Calculated properties

crystal  symmetry  case  functional  remark  Huang Rhys factor (charge -2, from the geometry of charge -1)
wurtzite AlN  P63mc  C on Al's site, net spin 0 μB at charge -1 and 1 μB at charge -2, in a metastable form at charge -1  HISS  it has rearranged away from the named sites; one charge is never the lowest (negative U); one vibration describes it poorly; from an extrapolated curve; such values missed their lab check  69